Q: What does DFT-PBEsol give for a neutral Te vacancy (site 2 of 2) in Zn5S2SeTe2 in Cm (30-atom cell, from the pure elements)?
A: The E_form is 2.71 eV.

Q: What does DFT-HSE06 give for a neutral vacancy on the Se sublattice (site 7 of 7) in Ta2W2SSe7 in Pm, No. 6 (24-atom simulation cell, with respect to the elemental phases) (remark: doubtful: it includes the strain energy of another functional's geometry)?
A: The E_form is 3.24 eV.